Simulation summary

a-SiO2 (4.1 OH/nm²), reaction O-H* + Hf(MeCp)2Me2 → O-Hf(MeCp)2Me* + CH4 (Hf(MeCp)2Me2 = dimethylbis(methylcyclopentadienyl)hafnium) at a full inhibitor layer of bis(dimethylamino)dimethylsilane (bound by SiMe2(NMe2)2 + H* → SiC4H12N* + C2H7N; 2.1 per nm²), 1.45 nm² cell by r2SCAN+rVV10 (remark: one patch of a glass that a learned potential made; the slab has a lower form) => qB(reacting O, TS) from Bader charge analysis -1.50 e, qB(reacting H, TS) from Bader charge analysis 0.52 e, qB(reacting Hf, TS) from Bader charge analysis 2.18 e, qB(reacting C, TS) from Bader charge analysis -0.48 e